Simulation summary

Compound; System; Theory; Remark; Result
model SiOCH: methylated a-SiO2, 2.8 Si-CH3 nm⁻², 1.4 OH nm⁻²; AsH3 adsorbed, slab cell with a surface area of 1.45 nm²; r2SCAN+rVV10; "one patch of a glass that a learned potential made; the slab may have a lower form"; "Δμz of the cell on adsorption, with z along the outward normal and positive meaning positive end outward -0.04 e Å; ZPE correction to the adsorption energy 0.04 eV; harmonic ΔS of adsorption at 250 °C and 1 bar -117 J/(mol K)"
β-Si3N4(0001) with 6.0 OH and 6.0 NH per nm², carrying the product of O-H* + MoOF4 → O-MoOF3* + HF; H2 adsorbed, slab cell with a surface area of 1.50 nm²; r2SCAN+rVV10; "the precursor's own reaction is doubtful; the slab has a lower form"; "Δμz of the cell on adsorption, with z along the outward normal and positive meaning positive end outward 0.01 e Å; ZPE correction to the adsorption energy 0.07 eV; harmonic ΔS of adsorption at 250 °C and 1 bar -83 J/(mol K)"
bare (100) face of TiN; diethyl sulfide adsorbed, slab cell with a surface area of 1.16 nm²; r2SCAN+rVV10; -; "Δμz of the cell on adsorption, with z along the outward normal and positive meaning positive end outward 0.35 e Å; work function change ΔΦ on adsorption -0.56 eV; ZPE correction to the adsorption energy 0.01 eV; harmonic ΔS of adsorption at 250 °C and 1 bar -165 J/(mol K)"
a-TiO2 (4.1 OH/nm²); HfI4 adsorbed, slab cell with a surface area of 1.46 nm²; r2SCAN+rVV10; one patch of a glass that a learned potential made; "Δμz of the cell on adsorption, with z along the outward normal and positive meaning positive end outward -0.70 e Å; ZPE correction to the adsorption energy 0.05 eV; harmonic ΔS of adsorption at 250 °C and 1 bar -208 J/(mol K)"
bare cobalt(0001); Hf(NO3)4 adsorbed, slab cell with a surface area of 0.84 nm²; r2SCAN+rVV10; a lower, reacted state exists; "Δμz of the cell on adsorption, with z along the outward normal and positive meaning positive end outward -0.17 e Å; work function change ΔΦ on adsorption 0.38 eV; ZPE correction to the adsorption energy -0.07 eV; harmonic ΔS of adsorption at 250 °C and 1 bar -224 J/(mol K)"
bare copper(111); "H2 adsorbed on a full inhibitor layer of pivalic acid (bound by tBuCOOH → C5H9O2* + ½ H2; 3.4 per nm²), slab cell with a surface area of 1.48 nm²"; r2SCAN+rVV10; -; "Δμz of the cell on adsorption, with z along the outward normal and positive meaning positive end outward 0.06 e Å; work function change ΔΦ on adsorption -0.07 eV; ZPE correction to the adsorption energy 0.10 eV; harmonic ΔS of adsorption at 250 °C and 1 bar -103 J/(mol K)"
W(110), with half a layer of O in threefold hollows (2×1); (dimethylamino)trimethylsilane adsorbed, 1.13 nm² cell; r2SCAN+rVV10; -; "Δμz of the cell on adsorption, with z along the outward normal and positive meaning positive end outward 0.40 e Å; work function change ΔΦ on adsorption -0.65 eV; ZPE correction to the adsorption energy 0.03 eV; harmonic ΔS of adsorption at 250 °C and 1 bar -186 J/(mol K)"
a-Al2O3 (7.2 OH/nm²); SiH2Cl2 adsorbed, slab cell with a surface area of 1.11 nm²; r2SCAN+rVV10; "includes a surface proton's move; one patch of a glass that a learned potential made; the slab has a lower form"; "Δμz of the cell on adsorption, with z along the outward normal and positive meaning positive end outward -0.28 e Å; ZPE correction to the adsorption energy 0.09 eV; harmonic ΔS of adsorption at 250 °C and 1 bar -179 J/(mol K)"
native copper oxide modeled as Cu2O(100) with 5.6 bridging OH nm⁻²; isopropoxodimethylaluminium adsorbed, slab cell with a surface area of 1.43 nm²; r2SCAN+rVV10; includes a rearrangement of the surface; "Δμz of the cell on adsorption, with z along the outward normal and positive meaning positive end outward -0.03 e Å; ZPE correction to the adsorption energy 0.06 eV; harmonic ΔS of adsorption at 250 °C and 1 bar -227 J/(mol K)"
bare ruthenium(0001); CF3COOH adsorbed, slab cell with a surface area of 1.01 nm²; r2SCAN+rVV10; -; "Δμz of the cell on adsorption, with z along the outward normal and positive meaning positive end outward -0.08 e Å; work function change ΔΦ on adsorption 0.12 eV; ZPE correction to the adsorption energy -0.03 eV; harmonic ΔS of adsorption at 250 °C and 1 bar -195 J/(mol K)"
bare C54-TiSi2(001); bis(acetylacetonato)dioxomolybdenum adsorbed, 1.57 nm² cell; r2SCAN+rVV10; "includes a rearrangement of the surface; the slab has a lower form"; "Δμz of the cell on adsorption, with z along the outward normal and positive meaning positive end outward 0.28 e Å; work function change ΔΦ on adsorption -0.33 eV; ZPE correction to the adsorption energy 0.00 eV; harmonic ΔS of adsorption at 250 °C and 1 bar -277 J/(mol K)"
a-HfO2 (6.7 OH/nm²); butanoic acid adsorbed, slab cell with a surface area of 1.19 nm²; r2SCAN+rVV10; one patch of a glass that a learned potential made; "Δμz of the cell on adsorption, with z along the outward normal and positive meaning positive end outward 0.10 e Å; ZPE correction to the adsorption energy 0.02 eV; harmonic ΔS of adsorption at 250 °C and 1 bar -197 J/(mol K)"
hydroxylated m-ZrO2(-111) with 4.5 bridging OH/nm²; dicarbonyl(cyclopentadienyl)(ethyl)ruthenium adsorbed, slab cell with a surface area of 1.33 nm²; r2SCAN+rVV10; -; "Δμz of the cell on adsorption, with z along the outward normal and positive meaning positive end outward 0.54 e Å; ZPE correction to the adsorption energy 0.05 eV; harmonic ΔS of adsorption at 250 °C and 1 bar -205 J/(mol K)"
amorphous Si2N2O (1.7 NH2/nm², 3.4 OH/nm², 3.4 NH/nm²); aniline adsorbed, slab cell with a surface area of 1.18 nm²; r2SCAN+rVV10; "one patch of a glass that a learned potential made; the slab has a lower form"; "Δμz of the cell on adsorption, with z along the outward normal and positive meaning positive end outward -0.09 e Å; ZPE correction to the adsorption energy 0.04 eV; harmonic ΔS of adsorption at 250 °C and 1 bar -173 J/(mol K)"
wurtzite CoO(0001) with 5.7 bridging OH per nm² (a model of cobalt's native oxide); MoF6 adsorbed, 1.40 nm² cell; r2SCAN+rVV10; includes a rearrangement of the surface; "Δμz of the cell on adsorption, with z along the outward normal and positive meaning positive end outward -0.75 e Å; ZPE correction to the adsorption energy 0.06 eV; harmonic ΔS of adsorption at 250 °C and 1 bar -177 J/(mol K)"
model native oxide of Mo: a-MoO3, 4.1 OH nm⁻²; HfI4 adsorbed, slab cell with a surface area of 1.46 nm²; r2SCAN+rVV10; "includes a rearrangement of the surface; one patch of a glass that a learned potential made"; "Δμz of the cell on adsorption, with z along the outward normal and positive meaning positive end outward -0.59 e Å; ZPE correction to the adsorption energy 0.01 eV; harmonic ΔS of adsorption at 250 °C and 1 bar -200 J/(mol K)"
a-Ta2O5 (4.7 OH/nm²); trichloro(cyclopentadienyl)hafnium adsorbed, slab cell with a surface area of 1.27 nm²; r2SCAN+rVV10; "includes a surface proton's move; one patch of a glass that a learned potential made; the slab has a lower form"; "Δμz of the cell on adsorption, with z along the outward normal and positive meaning positive end outward -0.45 e Å; ZPE correction to the adsorption energy 0.07 eV; harmonic ΔS of adsorption at 250 °C and 1 bar -209 J/(mol K)"